Computed values

r2SCAN meta-GGA run on AlAu₆Si [P1̄] finished: density = 14.42 g/cm³, energy above competing phases = 51 meV/atom, cohesive energy = 3.69 eV/atom, states at Fermi level = 0.26 per eV per atom